{"formula": "Lu2Au2In", "sg": "P4/mbm", "case": "(110) top surface, current along [001], single crystal with fully diffuse surfaces", "xc": "RPBE + a Boltzmann size-effect model", "remark": "not checked against measurements; its bulk resistivity comes from a calculation that missed its lab check; the phonons aren't converged; the lattice has imaginary phonons at 295 K in one or more functionals", "square-wire resistivity at 295 K and 5 nm linewidth [μΩ·cm]": 29.6, "square-wire resistivity at 295 K and 10 nm linewidth [μΩ·cm]": 26.4, "square-wire resistivity at 295 K and 20 nm linewidth [μΩ·cm]": 24.8}
{"formula": "YCoGe2", "sg": "Cmcm", "case": "(001) top surface, current along [100], single crystal with fully diffuse surfaces", "xc": "r2SCAN + a Boltzmann size-effect model", "remark": "not checked against measurements; its bulk resistivity comes from a calculation that missed its lab check", "square-wire resistivity at 295 K and 5 nm linewidth [μΩ·cm]": 39.0, "square-wire resistivity at 295 K and 10 nm linewidth [μΩ·cm]": 27.5, "square-wire resistivity at 295 K and 20 nm linewidth [μΩ·cm]": 22.0}